Ac2YTl3Te6 [C2/m] by SOGGA11-X (remark: doubtful: it includes the strain energy of another functional's geometry) => AcTlTe2–YTlTe2 mixing energy (R-3m endmembers as reference) 9.856 meV atom⁻¹